Simulation summary

r2SCAN predicts that $\mathrm{Zn_{i}}$ in orthorhombic Gd$_2$TiO$_5$ has a volume that one added Zn atom takes up of 7.7 Å³ and a change of the cell's net moment with one Zn atom added of 2 μB. r2SCAN predicts that $\mathrm{Zn_{i}}$ in Sc$_4$C$_3$ (I$\bar{4}$3d) has a volume that one added Zn atom takes up of 24.4 Å³ and a change of the cell's net moment with one Zn atom added of 1.98 μB.